[r2SCAN meta-GGA] titanium aluminide (TiAl) [P4/mmm], L10 structure, in shear on (001) along [110], other stresses relaxed (remark: run without spin, though a magnetic state lies lower at the highest stress; past the first instability in r2SCAN): interatomic distance of the most elongated Ti-Al neighbor pair at 21% applied shear strain = 3.139 angstrom, interatomic distance of the most elongated Ti-Al neighbor pair at 24.5% applied shear strain = 3.199 angstrom, interatomic distance of the most elongated Ti-Al neighbor pair at 28% applied shear strain = 3.259 angstrom